First-principles data

Crystal & Space group & Method & Result & lab value \\
\hline
tetragonal Ba$_4$(O$_2$)Br$_6$ & P4$_2$/nmc, No. 137 & r2SCAN+rVV10 & density 4.38 g/cm³; energy above competing phases 98 meV/atom; cohesive energy 4.33 eV/atom & - \\
cubic Ba$_8$HfSn$_7$O$_{24}$ & Pm$\bar{3}$m, No. 221 & r²SCAN & density 7.31 g/cm³; energy above competing phases -1 meV/atom; cohesive energy 5.46 eV/atom & - \\
tetragonal strontium peroxide & I4/mmm, No. 139 & r²SCAN & density 4.76 g/cm³; cohesive energy 4.58 eV/atom & density = 4.78 g/cm³ (tetragonal, 298 K) \\
orthorhombic RbAgBr$_2$ & Cmcm, No. 63 & r2SCAN+rVV10 & density 4.47 g/cm³; energy above competing phases 25 meV/atom; cohesive energy 2.93 eV/atom & - \\
RaPd(CN2)2 & P4/m & r²SCAN & density 5.23 g/cm³; energy above competing phases 171 meV/atom; cohesive energy 5.26 eV/atom & - \\
cinnabar (mercury sulfide) & P3$_2$21, No. 154 & r2SCAN+rVV10 & density 8.11 g/cm³; energy above competing phases -158 meV/atom; cohesive energy 2.15 eV/atom & density = 8.1 g/cm³ (alpha, 298 K); HgS (phase not stated): cohesive energy = 398.3 kJ/mol (enthalpy of atomisation at 298 K) \\
tetragonal magnesium indium telluride & I$\bar{4}$2m, No. 121 & rev-vdW-DF2 & density 5.12 g/cm³; energy above competing phases -12 meV/atom & density = 5.39 g/cm³ (β-Cu2HgI4 type) \\
YSnP2 & R-3m & r²SCAN & density 4.97 g/cm³; energy above competing phases 207 meV/atom; states at Fermi level 0.48 per eV per atom & - \\
orthorhombic potassium cuprate(III) & Cmcm, No. 63 & r²SCAN & density 3.24 g/cm³; energy above competing phases -82 meV/atom; cohesive energy 3.77 eV/atom & - \\
Li4PtAg & P-3m1 & r²SCAN & density 6.32 g/cm³; energy above competing phases 5 meV/atom; cohesive energy 2.82 eV/atom; states at Fermi level 0.26 per eV per atom & - \\
monoclinic ScTaS$_4$ & P2/m, No. 10 & optB86b-vdW & density 4.71 g/cm³; energy above competing phases 34 meV/atom; states at Fermi level 0.05 per eV per atom & - \\
SbS2 & C2/m & r2SCAN+rVV10 & density 3.85 g/cm³; cohesive energy 3.21 eV/atom & - \\